Simulation summary

compound	symmetry	functional	theoretical band gap [eV]
AlSnO3	P-31m	HSE06 hybrid DFT	3.47
Sr3InTi2O9	P-3m1	HSE06 hybrid DFT	0.00
MgAu4Ge	C2/c	HSE06 hybrid DFT	0.00
MnFeF4	P21/c	HSE06 hybrid DFT	3.58
SrMg30CoO32	P4/mmm	HSE06 hybrid DFT	4.47
HgGeSe	Pmn21	GW (G₀W₀@r2SCAN)	0.80
RbCoNbS3	P21/m	HSE06 hybrid DFT	0.94
Ag2FeO4	Fddd	r2SCAN+U	0.00